Computed values

Compound & Space group & Case & Functional & Result \\
\hline
NiAs (nickel arsenide) & - & (11-20)-oriented film, about 7 Å thick, with Co for the outermost Ni & DFT-PBEsol & density of states within about 0.2 eV of the Fermi level 0.543 states/eV per atom \\
monoclinic ordered Ge0.5Si0.5O2 & P2_1/c & neutral Ge vacancy, 36-atom cell & DFT-PBEsol & mean outward shift of the defect site's first shell of neighbours 0.088 Å; largest shift of a host atom 0.181 Å \\